First-principles data

Q: What does r2SCAN give for cleavage through a sheet of interstitial H in the (111) plane of cubic Al (aluminium) (Fm-3m) (7.26 H atoms/nm² (1 per 2 primitive surface cells), charge-neutral supercell, cleaved between atomic layers 2.30 Å apart)?
A: The traction (at a rigid opening of 0.25 Å) is 7.78 GPa, the traction (at a rigid opening of 0.4 Å) is 8.68 GPa, the traction (at a rigid opening of 0.45 Å) is 8.61 GPa, the traction (at a rigid opening of 0.65 Å) is 7.50 GPa, the traction (at a rigid opening of 0.9 Å) is 5.99 GPa and the traction (at a rigid opening of 1.4 Å) is 3.97 GPa.

Q: What does r2SCAN give for cleavage through a sheet of Pd on Cu sites in the (111) plane of cubic Cu (copper) (Fm-3m) (4.52 Pd atoms/nm² (1 per 4 primitive surface cells), charge-neutral supercell, cleaved between atomic layers 2.06 Å apart)?
A: The traction (at a rigid opening of 0.25 Å) is 18.5 GPa, the traction (at a rigid opening of 0.45 Å) is 21.7 GPa, the traction (at a rigid opening of 0.65 Å) is 20.6 GPa, the traction (at a rigid opening of 0.9 Å) is 17.0 GPa, the traction (at a rigid opening of 1.4 Å) is 10.0 GPa and the traction (at a rigid opening of 2.2 Å) is 3.73 GPa.